| Formula | Space group | System | Theory | Remark | Result | measured |
|---|---|---|---|---|---|---|
| Ga5NPAs3 | Imm2 | - | HSE06 | - | calculated smallest direct gap 0.925 eV | - |
| GaBP2 | P-4m2 | - | optB88-vdW | - | C13 60.79 GPa; C33 207.7 GPa; C44 91.93 GPa; VRH Poisson's ratio 0.198; HV (empirical estimate) 11.88 GPa; polycrystalline longitudinal sound velocity 7.592 km s⁻¹ | - |
| Sn2TiTe2Se4 | C2/m | -3% isotropic strain within the (001) plane | r2SCAN+rVV10 | - | mean atomic volume 27.0 Å^3/atom | - |
| Mg2TiCd | P4/mmm | - | r2SCAN | - | mean atomic volume 19.6 Å^3/atom | - |
| Ca3HgO | Pm-3m | - | r2SCAN | - | mean atomic volume 22.4 Å^3/atom | - |
| PbV2O6 (lead metavanadate) | Pmma | same cell size and shape as PbNb2O6 | r2SCAN | - | nearest-neighbor distance averaged over all atoms 1.901 Å; mean distance between the vanadium site and the 6 closest atoms 1.946 Å | - |
| In2Ga4PSb5 | P3m1 | - | PBEsol | - | formation enthalpy -0.06 eV per atom | - |
| Fe8Co4GaGe3 | P-43m | - | r2SCAN | - | magnetization M 1.52 μB per atom | - |
| Bi12HfO20 | I23 | - | GW (G0W0@PBEsol) | - | calculated smallest direct gap 3.645 eV | - |
| Ta5WTi4 | P4/mmm | 3 GPa | HSE06 | - | electronic density of states near the Fermi level (within about 0.2 eV) 1.397 states/eV per atom | - |
| Co4Fe2PtNi3 | P4mm | - | r2SCAN | - | electronic density of states near the Fermi level (within about 0.2 eV) 0.719 states/eV per atom; spin polarization P close to the Fermi level -62.33 %; largest on-site spin moment 3.025 μ_B | - |
| TiMnGaC | P-6m2 | - | MACE-MPA-0 (machine-learned potential) | - | C44 83.84 GPa; VRH Poisson's ratio 0.245; polycrystalline longitudinal sound velocity 6.269 km s⁻¹; transverse sound velocity vt of the polycrystalline aggregate 3.644 km s⁻¹; θD^el 522.9 K | - |
| PbZn3SSe3 | Pmm2 | +0.5% uniaxial strain parallel to [010] | PBEsol | - | electron effective mass 0.28 m0 | - |
| L12 Ni3In | - | shear strain of +1.8% between the [110] and [001] directions | LDA | - | magnetization M 0.16 μB per atom | - |
| Mg3Mn3Se2Te4 | P3m1 | - | HSE12s | - | calculated bandgap energy 1.68 eV | - |
| In2SbAs | P-6m2 | 3 GPa | r2SCAN | - | unit-cell parameter a 4.032 Å; lattice constant c 21.11 Å; calculated density 7.144 g/cm^3; nearest-neighbor distance averaged over all atoms 2.880 Å; smallest first-neighbour distance of arsenic 2.799 Å; longest As bond length in the first coordination shell 2.885 Å | - |
| AlTa3C4 | C2/m | - | r2SCAN | - | formation enthalpy -0.52 eV per atom | - |
| Nb2Cu | P6_3/mmc | 10 GPa | LDA | - | electronic density of states near the Fermi level (within about 0.2 eV) 0.835 states/eV per atom | - |
| CoPd | Pm-3m | - | RPA@PBEsol | doubtful: it includes the strain energy of another functional's geometry | formation enthalpy 0.03 eV per atom | - |
| Gd2HgPtAl8Ge4 | C2/m | - | PBEsol | - | mean distance between the mercury site and the 8 closest atoms 2.645 Å | - |
| Ba3SrPb2O6 | P-3m1 | - | HSE06 | - | calculated bandgap energy 3.34 eV | - |
| Ba3MnSb2O6 | P-3m1 | at 6 GPa | HLE17 | - | magnetization M 0.37 μB per atom | - |
| CoAg | P4/nmm | - | PBEsol | - | magnetization M 0.83 μB per atom | - |
| Hg3STe2 | P3m1 | - | PBEsol | - | formation enthalpy -0.11 eV per atom | - |
| tetragonal CHN | I4mm | at 4 GPa | rVV10 | - | mean atomic volume 10.0 Å^3/atom | - |
| vacancy-ordered double perovskite rubidium hexachloroplatinate | Fm-3m | - | PBEsol | without LO-TO splitting | highest phonon wavenumber at q = 0 (without LO–TO splitting) 339 cm-1 | - |
| CuSbF6 (copper(I) hexafluoroantimonate) | R-3 | - | vdW-DF2 | - | electronic density of states near the Fermi level (within about 0.4 eV) 0.329 states/eV per atom; spin polarization P close to the Fermi level -24.95 %; largest on-site spin moment 0.134 μ_B | - |
| Ba2SnTeS6 | Pmn2_1 | - | LAK | - | electron effective mass 0.63 m0 | - |
| MgHg3S2Se2 | R3m | - | PBEsol+D3(BJ) | - | bulk modulus B 60 GPa | - |
| orthorhombic antimony selenide | Pnma | shear strain of +4.5% between the [001] and [010] directions | DD-RSH-CAM | - | calculated smallest direct gap 1.334 eV | unstrained Sb2Se3 (orthorhombic, Pnma): smallest direct gap = 1.17 eV (298 K) |
| Y3Se2 | R-3m | same cell size and shape as In3Se2 | PBEsol | - | electronic density of states near the Fermi level (within about 0.2 eV) 0.920 states/eV per atom | - |
| Cu2HgSiTe4 | Pmn21 | - | SevenNet-l3i5 (machine-learned potential) | - | bulk modulus B 44 GPa | - |